First-principles data

formula	symmetry	system	method	remark	result
TaNbSe2Te2	P-6m2	In substituting for Nb, 25% In	PBE	-	DOS near EF (about ±0.4 eV) 0.676 states/eV per atom
(11-20) InGaAlP3 surface	No. 156	4.0 Å film	PBE	-	electron affinity χ 3.68 eV
MgSbSe3	No. 148	-	PBE+D3(BJ)	-	lattice parameter a 6.646 Å; unit-cell parameter c 20.23 Å; mass density 4.931 g/cm^3; avg. NN distance rNN 2.561 Å; mean spacing of neighbouring layers 6.742 Å
Ga5AlAs6	No. 156	neutral arsenic antisite on the gallium site (site 4 of 5), 36-atom cell, from the pure elements	MACE-MPA-0 (machine-learned potential)	-	formation energy E_f 1.58 eV
Hf3InN4	Pm-3m	Sn substituting for In, 1 in 4	WC	doubtful: it includes the strain energy of another functional's geometry	energy of substitution 0.92 eV
(0001) delta-Ni2Al3 surface	-	9.8 Å film	LDA	-	DOS near EF (about ±0.2 eV) 0.255 states/eV per atom
SnGeSb4Te8	Cm	-	rev-vdW-DF2	-	mean atomic volume 32.0 Å³ per atom
SrSbSe2F	No. 129	two-dimensional structure, 1 layer	r2SCAN+D3(BJ)	doubtful: the gap is so narrow that the bands may be crossed or inverted	theoretical bandgap energy 0.12 eV
ordered Ga0.25Al0.75N	No. 215	carbon-on-nitrogen substitution, 1 in 16	LDA	-	net spin magnetization integrated over the cell 1 μB; maximum local spin moment 0.161 μB
NbW3Se3STe4	Pm	-	PET-OMat-S (machine-learned potential)	doubtful: it includes the strain energy of another functional's geometry	heat of formation -0.38 eV atom⁻¹
(010) Cs2HfS3 surface	No. 11	3.9 Å film	PBEsol	-	electron affinity χ 2.18 eV
CaGa2As2	R-3m	(11-20) surface, 4.0 Å film	r²SCAN	-	IP 4.23 eV
InS	No. 187	neutral vacant indium site (site 1 of 2), under +3% of biaxial strain in the (0001) plane, 32-atom cell, In-rich	PET-OMat-S+D3(BJ) (machine-learned potential)	-	formation energy E_f 3.02 eV
ordered W0.5Mo0.5Ge0.5Si1.5	No. 99	neutral tungsten antisite on the germanium site, 24-atom cell	PBE	-	DOS near EF (about ±0.4 eV) 0.321 states/eV per atom
(100) Li2Sn5 surface	No. 127	10.2 Å film	PBEsol	-	avg. NN distance rNN 2.962 Å; geometric slab thickness excluding atomic radii 9.167 Å; smallest interatomic separation 2.931 Å
InNbO4	P2/c	(001) surface, 10.3 Å film	LDA	-	electron affinity χ 4.39 eV
ordered NbPSe0.5S0.5	No. 44	-	RPBE	doubtful: it includes the strain energy of another functional's geometry	excess enthalpy over a mechanical mixture of Immm NbPSe and Immm NbPS 13.62 meV atom⁻¹
NbWReS6	-	neutral vacant sulfur site (next to 2 Nb and 1 W) in a sheet, 27-atom cell	PBE	-	IP 5.57 eV
AgAl	No. 59	neutral hydrogen interstitial, under -1.2% of biaxial strain in the (010) plane, 32-atom cell, Ag-rich	RPBE	doubtful: it includes the strain energy of another functional's geometry	formation energy E_f 1.04 eV
(110) Heusler MnNi2Sn surface	No. 225	6.3 Å film	PBEsol	-	total magnetic moment per atom 1.10 μB per atom
Sb4Se3Te3	P1	neutral O interstitial, 30-atom cell, from the pure elements	PBE	-	formation energy E_f -0.89 eV
LaY3Al4O12	No. 229	-	MACE-MPA-0 (machine-learned potential)	-	mean atomic volume 10.5 Å³ per atom
Hf6NiSb2	No. 157	germanium-on-antimony substitution, 1 in 6	PBE	-	lattice parameter a 7.689 Å; unit-cell parameter c 3.609 Å; mean distance between the dopant and its 9 nearest neighbours 2.908 Å; ΔV/V (per-atom volumes) -1.227 %
Ga2NP	P-4m2	O substituting for N, 1 in 8	MACE-MPA-0 (machine-learned potential)	-	energy of substitution -2.65 eV
NiSb2O4	No. 135	-	PBEsol	not the ground state	maximum local spin moment 1.524 μB
(001) MoRuNi surface	No. 12	6.0 Å film	MACE-MPA-0 (machine-learned potential)	-	E_surf 2.89 J/m2
(001) OsSbSe surface	No. 14	8.8 Å film	PBEsol	-	theoretical bandgap energy 0.00 eV
Cd5S3Se2	R3m	neutral S vacancy (site 2 of 3), 30-atom cell	PBE0@PBE	-	theoretical largest Eg near the Fermi energy 2.289 eV; theoretical energy of the lowest unoccupied state relative to the highest occupied state 2.289 eV
RbLaAu4O8	No. 82	neutral vacant oxygen site (site 2 of 2), 28-atom cell	HSE06@PBE	-	theoretical largest Eg near the Fermi energy 2.229 eV; theoretical energy of the lowest unoccupied state relative to the highest occupied state 2.229 eV
(010) Mn3S2Se surface	No. 71	7.3 Å film	LDA	-	DOS near EF (about ±0.2 eV) 0.892 states/eV per atom; spin polarization near the Fermi level -26.74 %; maximum local spin moment 3.469 μB
ordered Ga0.2Al0.8As0.8Sb0.2	No. 160	-	PBE	-	lattice parameter a 4.127 Å; unit-cell parameter c 50.60 Å; mass density 3.999 g/cm^3; avg. NN distance rNN 2.501 Å; smallest interatomic separation 2.482 Å
ReAg2Cl6	No. 148	two-dimensional structure, 2 layers	LDA	-	IP 6.27 eV